First-principles data

Task: estimate the LDA result for a (1 1 0) slab of Cu2ScY in P4/mmm (9.4 Å thick) (remark: doubtful).
Answer: D(E) averaged from about 0.2 eV below to about 0.2 eV above EF 0.970 states/eV per atom

Task: estimate the vdW-DF-C09 result for a (0 0 1) slab of InTi8 in I4/mmm (7.8 Å thick).
Answer: D(E) averaged from about 0.2 eV below to about 0.2 eV above EF 1.439 states/eV per atom

Task: estimate the HSE result for the (110) surface of MgHfPtPd in F-43m (9.1 Å film) (remark: doubtful).
Answer: D(E) averaged from about 0.2 eV below to about 0.2 eV above EF 0.517 states/eV per atom

Task: estimate the r²SCAN result for a (0001) slab of Zn4Cu2Mg in R-3m (18.5 Å thick).
Answer: D(E) averaged from about 0.2 eV below to about 0.2 eV above EF 0.262 states/eV per atom

Task: estimate the HSE result for a (10-10) slab of Co3RuLa2 in P6_3/mmc (8.9 Å thick).
Answer: D(E) averaged from about 0.2 eV below to about 0.2 eV above EF 0.410 states/eV per atom, spin polarization near the Fermi level -1.90 % and largest local magnetic moment (spin contribution) 2.070 Bohr magnetons

Task: estimate the HSE result for a (10-10) slab of MnGe in P6/mmm (15.9 Å thick).
Answer: D(E) averaged from about 0.2 eV below to about 0.2 eV above EF 0.391 states/eV per atom, spin polarization near the Fermi level -11.80 % and largest local magnetic moment (spin contribution) 3.590 Bohr magnetons

Q: What does GGA-PBEsol give for Bi2ZnLa6 in P-62m?
A: The D(E) averaged from about 0.2 eV below to about 0.2 eV above EF is 1.352 states/eV per atom, the polycrystalline shear modulus in the Voigt-Reuss-Hill approximation is 17.48 GPa, the E_VRH is 46.83 GPa, the stiffness matrix element C11 is 68.87 GPa, the stiffness matrix element C12 is 34.69 GPa and the stiffness matrix element C13 is 42.46 GPa.

Task: estimate the HSE result for a (10-10) slab of Y3Ca in P6_3/mmc (12.6 Å thick).
Answer: D(E) averaged from about 0.2 eV below to about 0.2 eV above EF 1.596 states/eV per atom

Task: estimate the LDA result for the (001) surface of NpS2 in P4/nmm (22.4 Å film).
Answer: D(E) averaged from about 0.2 eV below to about 0.2 eV above EF 2.109 states/eV per atom, spin polarization near the Fermi level 85.54 % and largest local magnetic moment (spin contribution) 3.242 Bohr magnetons

Q: What does GGA-PBEsol give for InSr2As2 in Cmc2_1 (remark: doubtful)?
A: The D(E) averaged from about 0.2 eV below to about 0.2 eV above EF is 0.336 states/eV per atom.

Q: What does vdW-DF give for a (010) film of Sc5HfZn6 (about 14 Å thick ({110} on the underlying cubic axes))?
A: The D(E) averaged from about 0.2 eV below to about 0.2 eV above EF is 1.110 states/eV per atom.

Q: What does vdW-DF3-opt2 give for a (0 0 1) slab of In2NiCa in Cmcm (15.0 Å thick)?
A: The D(E) averaged from about 0.2 eV below to about 0.2 eV above EF is 0.620 states/eV per atom.